{"compound": "SeCl4", "space_group": "C2/c", "method": "vdW-DF-cx", "a [Å]": 16.529, "b [Å]": 10.147, "c-axis length [Å]": 14.782, "crystallographic angle β [deg]": 116.61}
{"compound": "weissbergite (TlSbS2)", "method": "HSEsol", "remark": "of the electrons alone, at long wavelengths", "index of refraction": 3.00, "optical birefringence": 0.571}